Calculated properties

We ran PBEsol on tetragonal MgNi2AuN (No. 123) and found that its formation energy per atom is -0.3 eV/atom. We ran r2SCAN on Cd4HgSeTe4 (I-4) and found that its formation energy per atom is -0.5 eV/atom. We ran r2SCAN on monoclinic FeCdSn2SbAs3 (No. 8) (remark: not the ground state) and found that its formation energy per atom is 0.0 eV/atom. We ran HSE06 on trigonal CaAg2As2 (No. 164) (remark: doubtful: it includes the strain energy of another functional's geometry) and found that its formation energy per atom is -0.3 eV/atom. When cubic Ca6Mg2C (No. 225) is calculated with PBEsol, the formation energy per atom is 0.0 eV/atom. When CaPb4Se3S2 (Cm) is calculated with LDA (remark: doubtful: it includes the strain energy of another functional's geometry), the formation energy per atom is -0.9 eV/atom. We ran HSE06 on monoclinic ordered SrCaMg0.5Cd0.5AsSb (No. 8) and found that its formation energy per atom is -1.1 eV/atom. When FePt2Cu (P4/mmm) is calculated with PBEsol, the formation energy per atom is -0.2 eV/atom. When monoclinic Y4Te3Se4 (No. 12) is calculated with r2SCAN, the formation energy per atom is -1.8 eV/atom. When ZrPbTeSe6 (Cm) is calculated with r2SCAN, the formation energy per atom is -0.5 eV/atom. When α-NiS is calculated with LAK (remark: doubtful: it includes the strain energy of another functional's geometry), the formation energy per atom is -0.3 eV/atom. Measurements on it find a formation enthalpy of -92.8 kJ/mol (NiAs type, 298 K). We ran SevenNet-l3i5 (machine-learned potential) on tetragonal ordered ZnS0.25Se0.5Te0.25 (No. 123) and found that its formation energy per atom is -0.4 eV/atom. When tetragonal Pt4Pd6LiCu (No. 139) is calculated with r²SCAN+rVV10, the formation energy per atom is -0.1 eV/atom. We ran r2SCAN on rhombohedral HfMoGe2 (No. 166) and found that its formation energy per atom is -0.1 eV/atom. When In4SSeTe4 (Pm) is calculated with r²SCAN+D3(BJ), the formation energy per atom is -0.5 eV/atom. We ran r2SCAN on MgY2In (Fm-3m) and found that its formation energy per atom is -0.4 eV/atom.